crystal; symmetry; case; method; remark; result
Y2C electride; R-3m; +0.75% biaxial strain in the (10-10) plane; r2SCAN; -; "DOS within ~0.2 eV of E_F 0.764 states/eV per atom; Fermi velocity averaged over the Fermi surface 2.278 10⁵ m/s; strain energy E_s 1.067 meV/atom; mean in-plane stress (negative in compression) 1.018 GPa"
HfGeW2Si2; Amm2; -; optB88-vdW; doubtful: it includes the strain energy of another functional's geometry; formation energy from the elements 0.19 eV/atom